Computed values

GW (G0W0@r2SCAN) predicts that a (100) film of BeCN2 (about 9 Å thick (on the ordered crystal's own axes)) has a calculated minimum direct energy gap of 6.847 eV.
r²SCAN gives the neutral point defect V$_{Ni}$ in Hf$_4$NiAl in #124 (24 atoms per supercell) an average outward breathing displacement of the defect's nearest neighbours of 0.015 angstrom and a largest displacement magnitude among host-lattice atoms of 0.064 angstrom.
LDA gives the point defect Se$_{Br}$ in ZrIBr$_2$ in #63 (substitution level 1/16) (remark: doubtful: it includes the strain energy of another functional's geometry) a substitutional energy of 0.62 eV.
HSE predicts that TiCo$_2$P$_2$ in #164 has a near-Fermi-level density of states (DOS, window half-width ≈ 0.4 eV) of 0.401 states/eV per atom.